At the DFT-LDA level, 1T-HfS2 (P-3m1) (external pressure of 8 GPa) shows a lowest zone-center optical phonon frequency (negative if imaginary) of 177.9 cm^-1.
According to DFT (PBEsol), CdMg3ZnS2Te3 (Cm) (-1.6% biaxial strain in the (001) plane) has a lowest zone-center optical phonon frequency (negative if imaginary) of 36.45 cm^-1.
According to DFT (r2SCAN), GaAl3PAs3 (Cm) (-1% biaxial strain in the (010) plane) has a lowest zone-center optical phonon frequency (negative if imaginary) of 73.69 cm^-1, a direction-averaged optical dielectric constant of 8.580 and a polarization-averaged long-wavelength refractive index of 2.929.
At the HSE06+D3(BJ) level, HfSnPtSe6 (R3) (at 1.5 GPa) shows a lowest zone-center optical phonon frequency (negative if imaginary) of 21.72 cm^-1.
At the PBEsol+D3(BJ) level, tetragonal CO2 (P4_2/mnm) (external pressure of 2 GPa) shows a lowest zone-center optical phonon frequency (negative if imaginary) of 136.9 cm^-1.
At the DFT (PBEsol) level, orthorhombic ordered Rb0.75K0.25I (Cmmm) (biaxially strained by -3% in the (001) plane, cell otherwise fixed) shows a lowest zone-center optical phonon frequency (negative if imaginary) of 18.33 cm^-1, a direction-averaged optical dielectric constant of 2.992 and a polarization-averaged long-wavelength refractive index of 1.730.
At the DFT (r2SCAN) level, SrCuSbF (P4/nmm) shows a lowest zone-center optical phonon frequency (negative if imaginary) of 67.47 cm^-1.
At the DFT (PBEsol) level, Si2S3O (C2) (+2% biaxial strain in the (010) plane) shows a lowest zone-center optical phonon frequency (negative if imaginary) of 97.40 cm^-1.
At the GAM level, trigonal Ga3Al3P2Sb4 (P3m1) shows a lowest zone-center optical phonon frequency (negative if imaginary) of 32.47 cm^-1.
At the DFT (r2SCAN) level, tetragonal RhPt2Sn (P4/mmm) (+2.4% uniaxial deformation along [110], cell otherwise fixed) shows a lowest zone-center optical phonon frequency (negative if imaginary) of 90.21 cm^-1.
At the HISS level, tetragonal Mg2ScSn (P4/mmm) (external pressure of 2 GPa) shows a lowest zone-center optical phonon frequency (negative if imaginary) of 154.3 cm^-1.
At the DFT (PBEsol) level, Ti4Si3GeTe4 (I-42m) shows a lowest zone-center optical phonon frequency (negative if imaginary) of 93.25 cm^-1.
At the DFT (r2SCAN) level, monoclinic Sr2TaNbO7 (Cm) (-1.5% equibiaxial strain in (001)) shows a lowest zone-center optical phonon frequency (negative if imaginary) of 72.53 cm^-1, a direction-averaged optical dielectric constant of 3.174 and a polarization-averaged long-wavelength refractive index of 1.782.
According to HISS, tetragonal TiNbVBi (I4/mmm) (+1% equibiaxial strain in (100)) has a lowest zone-center optical phonon frequency (negative if imaginary) of 52.64 cm^-1.
According to DFT (PBEsol), trigonal NiTiAl2 (P3m1) has a lowest zone-center optical phonon frequency (negative if imaginary) of 84.85 cm^-1, a phonon-limited in-plane resistivity ρab at 300 K of 124.5 uOhm cm, a ρph(300 K) along c of 91.09 uOhm cm, a dimensionless electron–phonon coupling λel-ph of 0.842 and a mean free path le of conduction electrons at 300 K of 2.149 nm.
At the hybrid DFT (HSE06) level, tetragonal CaAgSn3 (I4mm) shows a lowest zone-center optical phonon frequency (negative if imaginary) of 25.53 cm^-1.